First-principles data

crystal & space group & case & functional & peak power factor with holes [μW/(cm K²)] \\
\hline
AlGe$_{4}$In$_{3}$Li$_{4}$ & P$\bar{4}$3m, #215 & carriers: holes & a model fitted to full electron-phonon transport (PBEsol, on bands fitted to HSE06's, with spin-orbit coupling) & 58 \\
1T-Se$_{2}$Sn & - & carriers: holes & a model fitted to full electron-phonon transport (PBEsol, on bands fitted to HSE06's, with spin-orbit coupling) & 15 \\
AgAs$_{2}$MgTm & P3m1, #156 & carriers: holes & a model fitted to full electron-phonon transport (PBEsol, on bands fitted to HSE06's) & 14 \\